At the r2SCAN meta-GGA level, the (100) surface of MgZnSe2 (Pmn21) (6.1 Å film) shows an electron affinity of 3.22 eV.